First-principles data

crystalline HfTiC$_2$ electrode on amorphous Al$_2$O$_3$, with 4.5 O/nm² at the interface | DFT (r2SCAN) (remark: a learned potential made the glass; this method failed its lab check) | Φ$_m$,eff 3.641 eV
crystalline Mo$_3$W electrode on amorphous Al$_2$O$_3$, with 4.5 O/nm² at the interface | DFT (r2SCAN) (remark: a learned potential made the glass; this method failed its lab check) | Φ$_m$,eff 4.547 eV
Co on amorphous ZrO2 | DFT (r2SCAN) (remark: a learned potential made the glass; this method failed a lab check: effective work function on HfO₂) | Φ$_m$,eff 4.368 eV
largely disordered CaCd electrode on amorphous Al$_2$O$_3$, with 2 O/nm² at the interface | DFT (r2SCAN) (remark: a learned potential made the glass; this method failed its lab check) | Φ$_m$,eff 3.025 eV
Rh3Ti on amorphous ZrO2 | DFT (r2SCAN) (remark: a learned potential made the glass; this method failed a lab check: effective work function on HfO₂) | Φ$_m$,eff 4.520 eV
largely disordered Ti$_3$Cd electrode on amorphous HfO$_2$, with 7 O/nm² at the interface | DFT (r2SCAN) (remark: a learned potential made the glass; this method failed its lab check) | Φ$_m$,eff 3.635 eV
crystalline MoRu on amorphous HfSiO4 with 4.5 O/nm² between them | DFT (r2SCAN) (remark: a learned potential made the glass; this method failed its lab check) | Φ$_m$,eff 4.862 eV
crystalline HfMoC$_2$ electrode on amorphous HfO$_2$, with 4.5 O/nm² at the interface | DFT (r2SCAN) (remark: a learned potential made the glass; this method failed its lab check) | Φ$_m$,eff 3.947 eV
Zr$_3$In electrode on amorphous HfO$_2$ | DFT (r2SCAN) (remark: a learned potential made the glass; this method failed a lab check: effective work function on HfO₂) | Φ$_m$,eff 3.489 eV
crystalline Hf$_3$TaC$_4$ electrode on amorphous Al$_2$O$_3$, with 2 O/nm² at the interface | DFT (r2SCAN) (remark: a learned potential made the glass; this method failed its lab check) | Φ$_m$,eff 5.325 eV
crystalline Nb$_3$Ti electrode on amorphous Al$_2$O$_3$, with 4.5 O/nm² at the interface | DFT (r2SCAN) (remark: a learned potential made the glass; this method failed its lab check) | Φ$_m$,eff 4.083 eV
largely disordered CdNi electrode on amorphous Al$_2$O$_3$, with 2 O/nm² at the interface | DFT (r2SCAN) (remark: a learned potential made the glass; this method failed its lab check) | Φ$_m$,eff 4.509 eV